Simulation summary

crystal, case, functional, remark, result
Co impurity at the coincidence interface of (110)-oriented Mo and (0001)-oriented Ti, "most open Mo lattice site, one substitutional solute per 1.05 nm² of interface, 15:14 surface-cell coincidence, 0.4° rotation between lattices, Ti strain 1.4% / -0.6%", r2SCAN, "not checked against measurements; an idealized interface, with no sites tried inside the Ti; the partner has distorted", energy change on moving the solute from a substitutional site in bulk Mo to the segregation site -0.24 eV
"loss of one I atom from adsorbed CH3CH2I to the Ru(0001) surface, leaving C2H5* and I*, at an oxygen precoverage of 9.8 atoms per nm²", slab area 1.02 × 10⁻¹⁴ cm² per cell, harmonic transition-state theory on RPBE//rev-vdW-DF2, a structure isn't fully relaxed; any barrier to entering the layer is left out, "log₁₀ of the reaction probability per gas-surface collision at 300 °C, without blocking by the layer -8.2"
4H-SiC, "Rh_Si center, 4H polytype, charge -2, spin 3/2, on the hexagonal site of Si, about C3v symmetry, nucleus: C with 3 Si at 1.82 Å and 1 Rh at 2.09 Å, 2.09 Å from the atom with the most spin", DD-PBE0 on HSE06 geometries, -, ¹³C Fermi contact term a 5.90 MHz; ¹³C anisotropic hyperfine parameter b (A∥ = a + 2b) 3.72 MHz; net unpaired spin inside the atomic Voronoi polyhedron 0.166 electrons
H_i near the interfaces of Hf0.5Zr0.5O2 with a SiO2 interlayer on Si(001), "1.7 Å into a-SiO2 from interface 2 (first SiO2-Hf0.5Zr0.5O2 interface), bonded to 1 O for q = +1, to 2 Hf for q = -1", TASK, one site in one model; shallow levels aren't counted; its depth differs with its charge, equilibrium charge state at E_F = E_VBM of Si 1 e; stable charge state at the Si CBM -1 e